First-principles data

- Pt₂CuZn in No. 123: DFT-r2SCAN formation energy -0.4 eV/atom
- SrAg2S2 in I41/amd: r²SCAN+rVV10 formation energy -1.0 eV/atom
- Mg₂Hg in No. 62: DFT-r2SCAN formation energy -0.2 eV/atom; vs lab value: Mg2Hg (phase not stated): formation enthalpy = -79.9 kJ/mol, or -0.276 eV/atom (298 K, Knudsen effusion mass spectrometry)
- ZrRuSb in F-43m: r²SCAN+rVV10 formation energy -0.6 eV/atom
- Ti₂SnN in No. 194: DFT-r2SCAN formation energy -1.2 eV/atom
- gadolinium orthoborate in No. 62: DFT-r2SCAN formation energy -3.3 eV/atom
- LiCaRu₄P₄ in No. 65: DFT-r2SCAN formation energy -0.9 eV/atom
- TlHF₂ in No. 140: r²SCAN+rVV10 formation energy -1.8 eV/atom
- CeOs₂B₂ in No. 139: DFT-r2SCAN formation energy -0.4 eV/atom
- In2Hf2Nb2N3 in R-3m: DFT-r2SCAN formation energy -1.2 eV/atom
- TlY2CuSe4 in R3m: DFT-r2SCAN formation energy -1.5 eV/atom
- Os₂FeSi in No. 225: DFT-r2SCAN formation energy -0.2 eV/atom
- NaSi2H in P3m1: r²SCAN+rVV10 formation energy -0.1 eV/atom
- SrZnF₄ in No. 36: DFT-r2SCAN formation energy -3.4 eV/atom
- BaCaSiO₄ in No. 62: DFT-r2SCAN formation energy -3.3 eV/atom
- In2GaAlO6 in P-6m2: r²SCAN+rVV10 formation energy -2.3 eV/atom